1. Ge-N bond-breaking reaction in wet etching of an oxidized germanium nitride surface (modeled as the cluster GeF3-NH2) by aqueous HF, 1 M etchant, 3 more waters treated explicitly, associative channel: ωB97M-V/SMD//B3LYP-D4 (remark: this method missed its lab check) electronic part (gas phase) of the Gibbs activation barrier at 25 °C 102.4 kJ mol⁻¹, continuum solvation contribution to ΔG‡ at 25 °C -3.5 kJ mol⁻¹, zero-point energy contribution to the Gibbs free energy of activation at 25 °C -6.3 kJ mol⁻¹, thermal enthalpy term in the activation free energy at 25 °C -1.4 kJ mol⁻¹, entropic contribution (−TΔS‡) to the Gibbs free energy of activation at 25 °C 2.0 kJ mol⁻¹
2. Ge-Ge bond cleavage by HF in the germanium cluster model GeH2(GeH3)-GeH3 in water, direct reaction in 1 M etchant without forming an adduct, 4 extra explicit solvent waters: ωB97M-V/SMD//B3LYP-D4 (remark: this method missed its lab check; a structure keeps a stray imaginary mode; ωB97M-V's barriers for Ge and SiGe are far above those from measured etch rates) electronic part (gas phase) of the Gibbs activation barrier at 25 °C 135.3 kJ mol⁻¹, continuum solvation contribution to ΔG‡ at 25 °C -20.6 kJ mol⁻¹, zero-point energy contribution to the Gibbs free energy of activation at 25 °C -9.2 kJ mol⁻¹, thermal enthalpy term in the activation free energy at 25 °C 5.0 kJ mol⁻¹, entropic contribution (−TΔS‡) to the Gibbs free energy of activation at 25 °C 42.0 kJ mol⁻¹
3. aqueous cleavage of the Ge-H bond of Ge(GeH3)3-H (a cluster model of germanium) by HF with H3O⁺, reactants plus 3 explicit H2O, preformed etchant complex conc. 1 M, direct non-adduct route: ωB97M-V/SMD//B3LYP-D4 (remark: this method missed its lab check; ωB97M-V's barriers for Ge and SiGe are far above those from measured etch rates) electronic part (gas phase) of the Gibbs activation barrier at 25 °C 42.1 kJ mol⁻¹, continuum solvation contribution to ΔG‡ at 25 °C 36.4 kJ mol⁻¹, zero-point energy contribution to the Gibbs free energy of activation at 25 °C -0.6 kJ mol⁻¹, thermal enthalpy term in the activation free energy at 25 °C 4.4 kJ mol⁻¹, entropic contribution (−TΔS‡) to the Gibbs free energy of activation at 25 °C 47.7 kJ mol⁻¹
4. Mo-O bond breaking by HF(aq) plus H3O⁺(aq) in MoO3 modeled as a MoO2(OH)-OMoO2OH cluster, 3 extra explicit H2O, [preassociated etchant] = 1 M, via initial coordination of the entering group to the metal: ωB97M-V/SMD//B3LYP-D4 (remark: this method missed its lab check; rough, as its top isn't a saddle; the metal has fewer neighbors than in many solids, so may react far more easily than its film; the metal may hold too few waters; ωB97M-V's barriers on metals are below measured ones; forms with a further bridge, which can be much lower, were left out) electronic part (gas phase) of the Gibbs activation barrier at 25 °C -69.9 kJ mol⁻¹, continuum solvation contribution to ΔG‡ at 25 °C 110.8 kJ mol⁻¹, zero-point energy contribution to the Gibbs free energy of activation at 25 °C -7.3 kJ mol⁻¹, thermal enthalpy term in the activation free energy at 25 °C -0.8 kJ mol⁻¹, entropic contribution (−TΔS‡) to the Gibbs free energy of activation at 25 °C 0.8 kJ mol⁻¹
5. Si–Si bond oxidation by H2O2 in the presence of HF in water (SiH(OH)2-SiH3 cluster model of Si), multi-step oxidation pathway, 3 extra explicit waters, 1 mol L⁻¹ pre-associated etchant: ωB97M-V/SMD//B3LYP-D4 (remark: this method missed its lab check) electronic part (gas phase) of the Gibbs activation barrier at 25 °C 19.4 kJ mol⁻¹, continuum solvation contribution to ΔG‡ at 25 °C 15.6 kJ mol⁻¹, zero-point energy contribution to the Gibbs free energy of activation at 25 °C 2.1 kJ mol⁻¹, thermal enthalpy term in the activation free energy at 25 °C -2.9 kJ mol⁻¹, entropic contribution (−TΔS‡) to the Gibbs free energy of activation at 25 °C 57.3 kJ mol⁻¹
6. aqueous Si–N cleavage in a silicon nitride cluster model (ring Si(NH2)2NH(SiH2NH)3, site Si(NH2)2-NH, etchant H3PO4), 1 M etchant, 3 more waters treated explicitly, associative channel: ωB97M-V/SMD//B3LYP-D4 (remark: this method missed its lab check; ωB97M-V's Si-N barriers are far below those from measured etch rates) electronic part (gas phase) of the Gibbs activation barrier at 25 °C 159.4 kJ mol⁻¹, continuum solvation contribution to ΔG‡ at 25 °C -126.2 kJ mol⁻¹, zero-point energy contribution to the Gibbs free energy of activation at 25 °C -0.7 kJ mol⁻¹, thermal enthalpy term in the activation free energy at 25 °C 0.0 kJ mol⁻¹, entropic contribution (−TΔS‡) to the Gibbs free energy of activation at 25 °C -0.5 kJ mol⁻¹
7. aqueous-phase oxidation of the Ge-Ge bond of Ge(SiH3)2(OH)-GeH3 (SiGe cluster model) by PAA, concerted oxidation with 3 additional explicit waters, etchant concentration 1 mol L⁻¹: ωB97M-V/SMD//B3LYP-D4 (remark: this method missed its lab check; ωB97M-V's barriers for Ge and SiGe are far above those from measured etch rates) electronic part (gas phase) of the Gibbs activation barrier at 25 °C 47.0 kJ mol⁻¹, zero-point energy contribution to the Gibbs free energy of activation at 25 °C 2.2 kJ mol⁻¹, thermal enthalpy term in the activation free energy at 25 °C -0.8 kJ mol⁻¹
8. aqueous etch step in which OH⁻ breaks the Si-O bond of the Ti-silicate cluster Si(OH)3-OTi(OH)3, 1 M etchant, 3 more waters treated explicitly, associative channel: ωB97M-V/SMD//B3LYP-D4 (remark: this method missed its lab check; the metal has fewer neighbors than in many solids, so may react far more easily than its film; the metal may hold too few waters; forms with a further bridge, which can be much lower, were left out) electronic part (gas phase) of the Gibbs activation barrier at 25 °C 105.3 kJ mol⁻¹, continuum solvation contribution to ΔG‡ at 25 °C -41.9 kJ mol⁻¹, zero-point energy contribution to the Gibbs free energy of activation at 25 °C -3.4 kJ mol⁻¹, thermal enthalpy term in the activation free energy at 25 °C -1.0 kJ mol⁻¹, entropic contribution (−TΔS‡) to the Gibbs free energy of activation at 25 °C 2.0 kJ mol⁻¹
9. cleavage of the Al–N bond by aqueous OH⁻ in the Al(OH)2(H2O)-NH2 cluster model of AlN, reactants plus 3 explicit H2O, etchant conc. 1 M, hydrolysis route: ωB97M-V/SMD//B3LYP-D4 (remark: this method missed its lab check; the metal has fewer neighbors than in many solids, so may react far more easily than its film; the metal may hold too few waters; ωB97M-V's barriers on metals are below measured ones) electronic part (gas phase) of the Gibbs activation barrier at 25 °C 42.1 kJ mol⁻¹, continuum solvation contribution to ΔG‡ at 25 °C -25.4 kJ mol⁻¹, zero-point energy contribution to the Gibbs free energy of activation at 25 °C -8.2 kJ mol⁻¹, thermal enthalpy term in the activation free energy at 25 °C 2.4 kJ mol⁻¹, entropic contribution (−TΔS‡) to the Gibbs free energy of activation at 25 °C -7.0 kJ mol⁻¹
10. HF-induced Si–Si bond scission in the silicon model cluster SiH2(SiH3)–SiH3 in the aqueous phase, 1 M etchant, 6 more waters treated explicitly, associative channel: ωB97M-V/SMD//B3LYP-D4 (remark: this method missed its lab check) electronic part (gas phase) of the Gibbs activation barrier at 25 °C 75.0 kJ mol⁻¹, continuum solvation contribution to ΔG‡ at 25 °C -17.2 kJ mol⁻¹, zero-point energy contribution to the Gibbs free energy of activation at 25 °C -2.9 kJ mol⁻¹, thermal enthalpy term in the activation free energy at 25 °C 2.9 kJ mol⁻¹, entropic contribution (−TΔS‡) to the Gibbs free energy of activation at 25 °C 46.4 kJ mol⁻¹
11. the aqueous cleavage of the Sn-O bond of Sn(OH)2F-OSn(OH)3 (a cluster model of SnO2) by HF, 3 further explicit waters, etchant at 1 mol/L, a path on which the metal first binds the new group: ωB97M-V/SMD//B3LYP-D4 (remark: this method missed its lab check; the metal has fewer neighbors than in many solids, so may react far more easily than its film; the metal may hold too few waters; ωB97M-V's barriers on metals are below measured ones; forms with a further bridge, which can be much lower, were left out) electronic part (gas phase) of the Gibbs activation barrier at 25 °C 58.4 kJ mol⁻¹, continuum solvation contribution to ΔG‡ at 25 °C -4.0 kJ mol⁻¹, zero-point energy contribution to the Gibbs free energy of activation at 25 °C -0.6 kJ mol⁻¹, thermal enthalpy term in the activation free energy at 25 °C -1.3 kJ mol⁻¹, entropic contribution (−TΔS‡) to the Gibbs free energy of activation at 25 °C 1.6 kJ mol⁻¹
12. Si–Si bond rupture in aqueous medium with OH⁻ as the etching species (silicon represented by the cluster SiH(SiH3)2–SiH3), 1 M etchant, 4 more waters treated explicitly, associative channel: ωB97M-V/SMD//B3LYP-D4 (remark: this method missed its lab check) electronic part (gas phase) of the Gibbs activation barrier at 25 °C -57.7 kJ mol⁻¹, continuum solvation contribution to ΔG‡ at 25 °C 56.2 kJ mol⁻¹, zero-point energy contribution to the Gibbs free energy of activation at 25 °C 8.5 kJ mol⁻¹, thermal enthalpy term in the activation free energy at 25 °C 2.0 kJ mol⁻¹, entropic contribution (−TΔS‡) to the Gibbs free energy of activation at 25 °C 48.3 kJ mol⁻¹
13. aqueous cleavage of the Ge-O bond of Ge(GeH3)(OH)2-OGeH3 (a cluster model of germanium's native oxide) by acid hydrolysis with H3O⁺, 1 M etchant, 3 more waters treated explicitly, associative channel: ωB97M-V/SMD//B3LYP-D4 (remark: this method missed its lab check; probably too high, as the hydronium must stay beside the bond) electronic part (gas phase) of the Gibbs activation barrier at 25 °C -89.7 kJ mol⁻¹, continuum solvation contribution to ΔG‡ at 25 °C 64.5 kJ mol⁻¹, zero-point energy contribution to the Gibbs free energy of activation at 25 °C 5.6 kJ mol⁻¹, thermal enthalpy term in the activation free energy at 25 °C -5.1 kJ mol⁻¹, entropic contribution (−TΔS‡) to the Gibbs free energy of activation at 25 °C 66.4 kJ mol⁻¹
14. Ga–As bond cleavage in GaCl2(H2O)-AsH2 (a cluster model of GaAs) by HBr in aqueous solution, 3 extra explicit H2O, [preassociated etchant] = 1 M, via initial coordination of the entering group to the metal: ωB97M-V/SMD//B3LYP-D4 (remark: this method missed its lab check; the metal has fewer neighbors than in many solids, so may react far more easily than its film; the metal may hold too few waters; ωB97M-V's barriers on metals are below measured ones) electronic part (gas phase) of the Gibbs activation barrier at 25 °C 34.0 kJ mol⁻¹, continuum solvation contribution to ΔG‡ at 25 °C 20.3 kJ mol⁻¹, zero-point energy contribution to the Gibbs free energy of activation at 25 °C -11.2 kJ mol⁻¹, thermal enthalpy term in the activation free energy at 25 °C -1.2 kJ mol⁻¹, entropic contribution (−TΔS‡) to the Gibbs free energy of activation at 25 °C 3.0 kJ mol⁻¹
15. the aqueous cleavage of the Ge-Ge bond of GeH2(GeH3)-GeH3 (a cluster model of germanium) by F⁻, 1 further explicit water, etchant at 1 mol/L, direct path with no adduct: ωB97M-V/SMD//B3LYP-D4 (remark: this method missed its lab check; with so few waters the barrier may be far off; ωB97M-V's barriers for Ge and SiGe are far above those from measured etch rates) electronic part (gas phase) of the Gibbs activation barrier at 25 °C -34.1 kJ mol⁻¹, continuum solvation contribution to ΔG‡ at 25 °C 130.0 kJ mol⁻¹, zero-point energy contribution to the Gibbs free energy of activation at 25 °C -10.6 kJ mol⁻¹, thermal enthalpy term in the activation free energy at 25 °C 2.2 kJ mol⁻¹, entropic contribution (−TΔS‡) to the Gibbs free energy of activation at 25 °C 35.7 kJ mol⁻¹
16. Y–O bond cleavage in Y(OH)2(H2O)-OY(OH)2(H2O) (a cluster model of Y2O3) by HCl in aqueous solution, 3 extra explicit H2O, [preassociated etchant] = 1 M, via initial coordination of the entering group to the metal: ωB97M-V/SMD//B3LYP-D4 (remark: this method missed its lab check; the metal has fewer neighbors than in many solids, so may react far more easily than its film; the metal may hold too few waters; ωB97M-V's barriers on metals are below measured ones; forms with a further bridge, which can be much lower, were left out) electronic part (gas phase) of the Gibbs activation barrier at 25 °C 55.1 kJ mol⁻¹, continuum solvation contribution to ΔG‡ at 25 °C -10.5 kJ mol⁻¹, zero-point energy contribution to the Gibbs free energy of activation at 25 °C -0.3 kJ mol⁻¹, thermal enthalpy term in the activation free energy at 25 °C -8.4 kJ mol⁻¹, entropic contribution (−TΔS‡) to the Gibbs free energy of activation at 25 °C 19.0 kJ mol⁻¹
17. Si-Si bond of the silicon cluster model SiH3-SiH3 undergoing oxidation by HO2⁻ in aqueous solution, no additional explicit water molecules, 1 M etchant, stepwise oxidation: ωB97M-V/SMD//B3LYP-D4 (remark: this method missed its lab check; with so few waters the barrier may be far off) electronic part (gas phase) of the Gibbs activation barrier at 25 °C -47.7 kJ mol⁻¹, continuum solvation contribution to ΔG‡ at 25 °C 40.7 kJ mol⁻¹, zero-point energy contribution to the Gibbs free energy of activation at 25 °C 4.3 kJ mol⁻¹, thermal enthalpy term in the activation free energy at 25 °C 1.5 kJ mol⁻¹, entropic contribution (−TΔS‡) to the Gibbs free energy of activation at 25 °C 31.3 kJ mol⁻¹
18. the aqueous cleavage of the Si-O bond of SiF3-OSi(OH)3 (a cluster model of SiO2) by OH⁻, no further explicit waters, etchant at 1 mol/L, associative path: ωB97M-V/SMD//B3LYP-D4 (remark: this method missed its lab check; with so few waters the barrier may be far off) electronic part (gas phase) of the Gibbs activation barrier at 25 °C 81.0 kJ mol⁻¹, continuum solvation contribution to ΔG‡ at 25 °C 13.4 kJ mol⁻¹, zero-point energy contribution to the Gibbs free energy of activation at 25 °C -5.6 kJ mol⁻¹, thermal enthalpy term in the activation free energy at 25 °C 0.5 kJ mol⁻¹, entropic contribution (−TΔS‡) to the Gibbs free energy of activation at 25 °C -2.6 kJ mol⁻¹
19. HF-induced Si-H bond rupture in the Si(GeH3)3-H cluster of SiGe, with H3O⁺, in water, reactants plus 3 explicit H2O, preformed etchant complex conc. 1 M, direct non-adduct route: ωB97M-V/SMD//B3LYP-D4 (remark: this method missed its lab check) electronic part (gas phase) of the Gibbs activation barrier at 25 °C 58.3 kJ mol⁻¹, continuum solvation contribution to ΔG‡ at 25 °C -5.5 kJ mol⁻¹, zero-point energy contribution to the Gibbs free energy of activation at 25 °C -0.1 kJ mol⁻¹, thermal enthalpy term in the activation free energy at 25 °C 1.4 kJ mol⁻¹, entropic contribution (−TΔS‡) to the Gibbs free energy of activation at 25 °C 54.7 kJ mol⁻¹
20. Si–O bond cleavage in Si(OH)3-OSi(OSiH3)3 (a cluster model of SiO2) by H3PO4 in aqueous solution, 1 M etchant, 3 more waters treated explicitly, associative channel: ωB97M-V/SMD//B3LYP-D4 (remark: this method missed its lab check) electronic part (gas phase) of the Gibbs activation barrier at 25 °C -45.1 kJ mol⁻¹, continuum solvation contribution to ΔG‡ at 25 °C 32.8 kJ mol⁻¹, zero-point energy contribution to the Gibbs free energy of activation at 25 °C 11.8 kJ mol⁻¹, thermal enthalpy term in the activation free energy at 25 °C -2.9 kJ mol⁻¹, entropic contribution (−TΔS‡) to the Gibbs free energy of activation at 25 °C 67.6 kJ mol⁻¹
21. Si–Si bond oxidation by ClO⁻ in water at a SiH2-Si edge site of the H-capped Si10 cage cluster modeling Si(100), microsolvated by 3 additional H2O, c(etchant) = 1 mol/L, oxidation in multiple steps: ωB97M-V/SMD//B3LYP-D4 (remark: this method missed its lab check; only the oxidant's O transfer was searched, and its Cl transfer may be much faster) electronic part (gas phase) of the Gibbs activation barrier at 25 °C -79.2 kJ mol⁻¹, continuum solvation contribution to ΔG‡ at 25 °C 75.5 kJ mol⁻¹, zero-point energy contribution to the Gibbs free energy of activation at 25 °C 7.9 kJ mol⁻¹, thermal enthalpy term in the activation free energy at 25 °C -0.1 kJ mol⁻¹, entropic contribution (−TΔS‡) to the Gibbs free energy of activation at 25 °C 57.0 kJ mol⁻¹
22. Si-O bond rupture in Si(OH)3-OH induced by OH⁻ in aqueous solution, etchant at 1 mol/L, no additional explicit waters, associative path: ωB97M-V/SMD//B3LYP-D4 (remark: this method missed its lab check; with so few waters the barrier may be far off) electronic part (gas phase) of the Gibbs activation barrier at 25 °C 23.2 kJ mol⁻¹, continuum solvation contribution to ΔG‡ at 25 °C 24.4 kJ mol⁻¹, zero-point energy contribution to the Gibbs free energy of activation at 25 °C 1.4 kJ mol⁻¹, thermal enthalpy term in the activation free energy at 25 °C -4.1 kJ mol⁻¹, entropic contribution (−TΔS‡) to the Gibbs free energy of activation at 25 °C 10.0 kJ mol⁻¹
23. oxidation of the Si–Ge bond in the SiGe cluster model Si(GeH3)(OH)2-GeH3 by H2O2 in aqueous solution, microsolvated by 6 additional H2O, c(etchant) = 1 mol/L, oxidation in multiple steps: ωB97M-V/SMD//B3LYP-D4 (remark: this method missed its lab check; ωB97M-V's barriers for Ge and SiGe are far above those from measured etch rates) electronic part (gas phase) of the Gibbs activation barrier at 25 °C 18.0 kJ mol⁻¹, continuum solvation contribution to ΔG‡ at 25 °C 2.6 kJ mol⁻¹, zero-point energy contribution to the Gibbs free energy of activation at 25 °C 1.6 kJ mol⁻¹, thermal enthalpy term in the activation free energy at 25 °C -2.9 kJ mol⁻¹, entropic contribution (−TΔS‡) to the Gibbs free energy of activation at 25 °C 62.3 kJ mol⁻¹